With PBEsol, we obtain for SrNiN in No. 131 a logarithmic mean energy of the phonons that couple of 27.0 meV and a product of λ and the phonons' mean square energy of 135 meV².
With r2SCAN+D4, we obtain for I-Cu2MoS4 in I-42m a formation energy of -0.53 eV/atom.
With Boltzmann equation in r2SCAN, with Ga's mass set to 102.9, we obtain for Cu2GaRhO4 in No. 166 (temperature: 300, mass of: Ga, mass: 102.9) a mean lattice thermal conductivity at 300 K by the Boltzmann equation in r2SCAN, with one element's mass changed of 31.69 W/(m K), a lattice thermal conductivity in its best direction at 300 K by the Boltzmann equation in r2SCAN, with one element's mass changed of 44.27 W/(m K), a lattice thermal conductivity in its worst direction at 300 K by the Boltzmann equation in r2SCAN, with one element's mass changed of 25.39 W/(m K), a ratio of the best direction's lattice thermal conductivity to the worst's at 300 K by the Boltzmann equation in r2SCAN, with one element's mass changed of 1.74, a mean lattice thermal conductivity with one isotope of each element at 300 K by the Boltzmann equation in r2SCAN, with one element's mass changed of 32.37 W/(m K) and a mean width of the phonons, as a share of their frequency, at 300 K by the Boltzmann equation in r2SCAN, with one element's mass changed of 1.2 %.
Calculations on MoSe2 in P63/mmc with HSE06+D3 yield a calculated least direct gap of 2.06 eV, a density of 7.38 g/cm³ and an energy above competing phases of 11 meV/atom. In experiments on it, the smallest direct gap is 1.57 eV (300 K, A exciton transition energy, exciton binding not added) and the density is 6.9 g/cm³ (hexagonal, 298 K).
Calculations on 2H-LiNbS2 with r2SCAN, of the electrons alone, at long wavelengths yield a birefringence of 1.243.
With vdW-DF-cx, we obtain for AgAuBr2Cl2 in No. 15 a density of 5.80 g/cm³ and an energy above competing phases of -2 meV/atom.
With PBEsol, we obtain for NbRuB3 in No. 63 a density of 8.10 g/cm³ and a states at Fermi level of 0.41 per eV per atom.
Calculations on SrTa2Cl12 in I-42d (no spin) with r2SCAN+rVV10 yield a shear modulus of 3.2 GPa and a Young's modulus of 8.3 GPa.
Calculations on Lu2RhIr in No. 123 with isotropic Eliashberg theory in PBEsol yield a superconducting temperature by isotropic Eliashberg theory of 0.0 K.
With r2SCAN+rVV10, we obtain for CsHgI2Br in Pmm2 a density of 5.47 g/cm³, an energy above competing phases of 37 meV/atom and a cohesive energy of 2.18 eV/atom.
Calculations on lanthanum(III) tungstate in No. 15 with r2SCAN yield a volume of 15.2 Å³/atom.
With r2SCAN, we obtain for L12 LaPd3 in No. 221 a phonon-limited resistivity at 300 K along the best direction in r2SCAN of 7.79 μΩ cm, a ratio of the highest to the lowest resistivity by direction in r2SCAN of 1, a phonon-limited resistivity at 77 K by Ziman's formula in r2SCAN of 1.54 μΩ cm, a rise of the phonon-limited resistivity with temperature at 300 K in r2SCAN of 0.35 % per K, a Drude lifetime of the electrons at 300 K of 29.5 fs and a plasma energy in r2SCAN of 4.61 eV.
With r2SCAN, we obtain for Cd2(SO4)S in No. 122 a density of 4.10 g/cm³, an energy above competing phases of 60 meV/atom and a cohesive energy of 3.72 eV/atom.
With r2SCAN, we obtain for KY3Zn4Te2 in No. 166 a root-mean-square Fermi velocity of 3.69 10⁵ m/s and a ratio of the middle to the lowest plasma frequency of 6.0.
With r2SCAN+rVV10, we obtain for SrAg2Se2 in No. 164 a difference 1/ε∞ − 1/ε0 behind the cooling of 0.0660.
With an independent-particle absorption spectrum (r2SCAN+rVV10, shifted to HSE06's gap), we obtain for α-niobium oxyphosphate a birefringence at 589 nm of 0.108, a refractive index at 589 nm of 1.99 and a calculated height of the onset of absorption above the band gap of 0.19 eV.